| compound | space group | case | theory | remark | result |
|---|---|---|---|---|---|
| tetragonal Ir2 Ti1 W1 Y1 | I-4m2, no. 119 | - | DFT (r2SCAN) | - | out-of-plane (c-axis) ρλ product 17.31 10⁻¹⁶ Ω m² |
| tetragonal Au1 Ge2 Zr1 | P4/mmm, no. 123 | - | DFT (r2SCAN) | - | out-of-plane (c-axis) ρλ product 12.25 10⁻¹⁶ Ω m² |
| SrCaAu2Sn2 | P-3m1 | - | DFT (r2SCAN) | - | out-of-plane (c-axis) ρλ product 29.94 10⁻¹⁶ Ω m² |
| rhombohedral Co1 Ge2 Si2 Ti1 | R3m, no. 160 | - | DFT (r2SCAN) | - | out-of-plane (c-axis) ρλ product 17.17 10⁻¹⁶ Ω m² |
| Zr2ZnAl3 | R-3m | - | DFT (r2SCAN) | - | out-of-plane (c-axis) ρλ product 25.92 10⁻¹⁶ Ω m² |
| tetragonal As2 Ba1 Ni2 | I4/mmm, no. 139 | on the lattice of BaRu2As2 | DFT-PBEsol | - | out-of-plane (c-axis) ρλ product 27.77 10⁻¹⁶ Ω m² |
| tetragonal La3 Sr1 Zn2 | P4/mmm, no. 123 | - | DFT-PBEsol | - | out-of-plane (c-axis) ρλ product 21.01 10⁻¹⁶ Ω m²; isotropic Poisson ratio (VRH) 0.253; polycrystalline longitudinal sound velocity 3.152 km s⁻¹; polycrystalline transverse sound velocity 1.812 km s⁻¹; θD from the mean sound velocity 191.1 K |
| tetragonal Al2 Pd3 Sc1 | P4/mmm, no. 123 | - | DFT (r2SCAN) | - | out-of-plane (c-axis) ρλ product 20.20 10⁻¹⁶ Ω m² |
| tetragonal ordered Nb0.2Ta0.8 | I4/mmm, no. 139 | on the lattice of NbW4 | DFT-PBEsol | - | out-of-plane (c-axis) ρλ product 4.402 10⁻¹⁶ Ω m² |
| Au2Cu3In | P-6m2 | on the lattice of Au2Ag3In | DFT (r2SCAN) | doubtful: a control may not isolate what it is meant to, or may not be quite as described | out-of-plane (c-axis) ρλ product 15.27 10⁻¹⁶ Ω m² |
| trigonal B1 Cu1 Ti1 | P-3m1, no. 164 | on the lattice of TiAuB | DFT-PBEsol | - | out-of-plane (c-axis) ρλ product 25.91 10⁻¹⁶ Ω m² |
| hexagonal Rh3 Sn2 Sr1 | P6mm, no. 183 | on the lattice of CaRh3Sn2 | DFT (r2SCAN) | - | out-of-plane (c-axis) ρλ product 7.188 10⁻¹⁶ Ω m² |
| hexagonal Al1 Ru5 | P-62m, no. 189 | - | DFT-PBEsol | - | out-of-plane (c-axis) ρλ product 8.420 10⁻¹⁶ Ω m² |
| rhombohedral Ba1 Cu1 Ge2 | R-3m, no. 166 | on the lattice of BaPdGe2 | DFT (r2SCAN) | - | out-of-plane (c-axis) ρλ product 26.62 10⁻¹⁶ Ω m² |
| tetragonal Ag1 Pt1 Si2 Sr1 | I-4m2, no. 119 | - | DFT (r2SCAN) | - | out-of-plane (c-axis) ρλ product 12.20 10⁻¹⁶ Ω m² |
| hexagonal Ag1 In5 | P-62m, no. 189 | - | DFT-PBEsol | - | out-of-plane (c-axis) ρλ product 9.042 10⁻¹⁶ Ω m² |
| tetragonal Mg3 Zr1 | P4/mmm, no. 123 | - | DFT (r2SCAN) | - | out-of-plane (c-axis) ρλ product 31.64 10⁻¹⁶ Ω m² |
| tetragonal Ag2 Al3 | I4/mmm, no. 139 | - | DFT-PBEsol | - | out-of-plane (c-axis) ρλ product 30.30 10⁻¹⁶ Ω m² |
| CaMgPd2Ga2 | P-3m1 | - | DFT (r2SCAN) | - | out-of-plane (c-axis) ρλ product 21.66 10⁻¹⁶ Ω m² |
| tetragonal Au2 Ba1 Ge2 | I4/mmm, no. 139 | - | DFT (r2SCAN) | - | out-of-plane (c-axis) ρλ product 13.75 10⁻¹⁶ Ω m² |
| rhombohedral Al4 Co1 Cu1 | R-3m, no. 166 | on the lattice of PtCuAl4 | DFT-PBEsol | - | out-of-plane (c-axis) ρλ product 11.82 10⁻¹⁶ Ω m² |
| tetragonal Ag1 Ca1 Ga3 | I-4m2, no. 119 | on the lattice of CaMgGa3 | DFT (r2SCAN) | - | out-of-plane (c-axis) ρλ product 15.76 10⁻¹⁶ Ω m² |
| hexagonal Au2 Ca1 Pd3 | P6/mmm, no. 191 | - | DFT (r2SCAN) | - | out-of-plane (c-axis) ρλ product 12.02 10⁻¹⁶ Ω m² |
| hexagonal Hf5 Sc1 | P-62m, no. 189 | - | DFT-PBEsol | - | out-of-plane (c-axis) ρλ product 19.75 10⁻¹⁶ Ω m² |